Li2UBr6 (C2/m) by r2SCAN+U => 1D u_rms(Li) at 0 K 0.119 Å, 1D u_rms(U) at 0 K 0.037 Å, 1D u_rms(Br) at 0 K 0.057 Å
GeIrS (P2₁/c) by DFT-r2SCAN => 1D u_rms(Ge) at 0 K 0.035 Å, 1D u_rms(Ir) at 0 K 0.026 Å, 1D u_rms(S) at 0 K 0.043 Å
RuCa₃NaO₆ (R3̄c) by DFT-r2SCAN => 1D u_rms(Na) at 0 K 0.058 Å, 1D u_rms(Ca) at 0 K 0.048 Å, 1D u_rms(Ru) at 0 K 0.030 Å, 1D u_rms(O) at 0 K 0.057 Å
CaMgTe2 (R-3m) by r2SCAN+rVV10 => 1D u_rms(Ca) at 0 K 0.055 Å, 1D u_rms(Mg) at 0 K 0.068 Å, 1D u_rms(Te) at 0 K 0.040 Å
In₃Rh (P4₂/mnm) by DFT-r2SCAN => 1D u_rms(Rh) at 0 K 0.035 Å, 1D u_rms(In) at 0 K 0.045 Å
BaBAsO5 (P3121) by DFT-r2SCAN => 1D u_rms(Ba) at 0 K 0.038 Å, 1D u_rms(B) at 0 K 0.052 Å, 1D u_rms(As) at 0 K 0.036 Å, 1D u_rms(O) at 0 K 0.062 Å
Ba₆SeS₅ (C2/m) by r2SCAN+rVV10 => 1D u_rms(Ba) at 0 K 0.040 Å, 1D u_rms(Se) at 0 K 0.046 Å, 1D u_rms(S) at 0 K 0.057 Å
Be2TeSe (I-42d) by DFT-r2SCAN => 1D u_rms(Be) at 0 K 0.068 Å, 1D u_rms(Te) at 0 K 0.035 Å, 1D u_rms(Se) at 0 K 0.039 Å
AlMg₂CuSe₄ (I4̄2m) by DFT-r2SCAN => 1D u_rms(Cu) at 0 K 0.057 Å, 1D u_rms(Mg) at 0 K 0.060 Å, 1D u_rms(Al) at 0 K 0.053 Å, 1D u_rms(Se) at 0 K 0.044 Å
Tl2AcPu3O12 (R-3m) by DFT-r2SCAN => 1D u_rms(Tl) at 0 K 0.048 Å, 1D u_rms(Ac) at 0 K 0.034 Å, 1D u_rms(Pu) at 0 K 0.028 Å, 1D u_rms(O) at 0 K 0.065 Å
Ni₂P₂Se₃S₃ (P1) by r2SCAN+rVV10 => 1D u_rms(Ni) at 0 K 0.047 Å, 1D u_rms(P) at 0 K 0.045 Å, 1D u_rms(Se) at 0 K 0.043 Å, 1D u_rms(S) at 0 K 0.052 Å
SnZrO₄ (C2/c) by DFT-r2SCAN => 1D u_rms(Zr) at 0 K 0.033 Å, 1D u_rms(Sn) at 0 K 0.030 Å, 1D u_rms(O) at 0 K 0.053 Å
NiRuSbO6 (P-31c) by r2SCAN+U => 1D u_rms(Ni) at 0 K 0.041 Å, 1D u_rms(Ru) at 0 K 0.030 Å, 1D u_rms(Sb) at 0 K 0.030 Å, 1D u_rms(O) at 0 K 0.052 Å
RuSrO₄ (I4₁/a) by DFT-r2SCAN => 1D u_rms(Sr) at 0 K 0.042 Å, 1D u_rms(Ru) at 0 K 0.039 Å, 1D u_rms(O) at 0 K 0.067 Å
CaTaO2N (Pmc21) by DFT-r2SCAN => 1D u_rms(Ca) at 0 K 0.049 Å, 1D u_rms(Ta) at 0 K 0.027 Å, 1D u_rms(O) at 0 K 0.057 Å, 1D u_rms(N) at 0 K 0.055 Å
orthorhombic CrB by DFT-r2SCAN => 1D u_rms(Cr) at 0 K 0.035 Å, 1D u_rms(B) at 0 K 0.052 Å
half-Heusler BiPdSc by DFT-r2SCAN => 1D u_rms(Sc) at 0 K 0.046 Å, 1D u_rms(Pd) at 0 K 0.038 Å, 1D u_rms(Bi) at 0 K 0.031 Å
Bi₂SrBaO₆ (P2₁) by DFT-r2SCAN => 1D u_rms(Ba) at 0 K 0.039 Å, 1D u_rms(Sr) at 0 K 0.043 Å, 1D u_rms(Bi) at 0 K 0.029 Å, 1D u_rms(O) at 0 K 0.066 Å
Fe₂CaBa₃O₉ (P6₃/mmc) by r2SCAN+U => 1D u_rms(Ba) at 0 K 0.038 Å, 1D u_rms(Ca) at 0 K 0.042 Å, 1D u_rms(Fe) at 0 K 0.035 Å, 1D u_rms(O) at 0 K 0.060 Å
NiSiTe (Pca2₁) by DFT-r2SCAN => 1D u_rms(Ni) at 0 K 0.039 Å, 1D u_rms(Si) at 0 K 0.051 Å, 1D u_rms(Te) at 0 K 0.033 Å
hydroxylborite (Mg₃BO₆H₃) by DFT-r2SCAN => 1D u_rms(Mg) at 0 K 0.050 Å, 1D u_rms(H) at 0 K 0.147 Å, 1D u_rms(B) at 0 K 0.050 Å, 1D u_rms(O) at 0 K 0.056 Å
LiTl2CuSe4 (I-4) by r2SCAN+rVV10 => 1D u_rms(Li) at 0 K 0.092 Å, 1D u_rms(Tl) at 0 K 0.041 Å, 1D u_rms(Cu) at 0 K 0.055 Å, 1D u_rms(Se) at 0 K 0.046 Å
Mg2Cu (Fddd) by DFT-r2SCAN => 1D u_rms(Mg) at 0 K 0.061 Å, 1D u_rms(Cu) at 0 K 0.047 Å
NbOCl3 (P-421m) by r2SCAN+rVV10 => 1D u_rms(Nb) at 0 K 0.041 Å, 1D u_rms(O) at 0 K 0.065 Å, 1D u_rms(Cl) at 0 K 0.063 Å
V₂CoMg₂O₈ (Cmce) by r2SCAN+U => 1D u_rms(Mg) at 0 K 0.051 Å, 1D u_rms(Co) at 0 K 0.041 Å, 1D u_rms(V) at 0 K 0.036 Å, 1D u_rms(O) at 0 K 0.056 Å
PdAs₂O₆ (P3̄1m) by DFT-r2SCAN => 1D u_rms(Pd) at 0 K 0.033 Å, 1D u_rms(As) at 0 K 0.032 Å, 1D u_rms(O) at 0 K 0.050 Å
AlKF₄ (P2₁/m) by DFT-r2SCAN => 1D u_rms(K) at 0 K 0.060 Å, 1D u_rms(Al) at 0 K 0.045 Å, 1D u_rms(F) at 0 K 0.063 Å
ilmenite-type TlSbO₃ (R3̄) by r2SCAN+rVV10 => 1D u_rms(Tl) at 0 K 0.040 Å, 1D u_rms(Sb) at 0 K 0.033 Å, 1D u_rms(O) at 0 K 0.058 Å
ZrCa₆S₈ (Fm3̄m) by DFT-r2SCAN => 1D u_rms(Ca) at 0 K 0.051 Å, 1D u_rms(Zr) at 0 K 0.039 Å, 1D u_rms(S) at 0 K 0.051 Å
Ba₃Si₄ (P4₂/mnm) by DFT-r2SCAN => 1D u_rms(Ba) at 0 K 0.042 Å, 1D u_rms(Si) at 0 K 0.058 Å
Cs2LiMnO4 (Cmc21) by r2SCAN+U => 1D u_rms(Cs) at 0 K 0.047 Å, 1D u_rms(Li) at 0 K 0.082 Å, 1D u_rms(Mn) at 0 K 0.044 Å, 1D u_rms(O) at 0 K 0.070 Å
VSrKO₄ (P2₁2₁2₁) by DFT-r2SCAN => 1D u_rms(K) at 0 K 0.059 Å, 1D u_rms(Sr) at 0 K 0.041 Å, 1D u_rms(V) at 0 K 0.039 Å, 1D u_rms(O) at 0 K 0.066 Å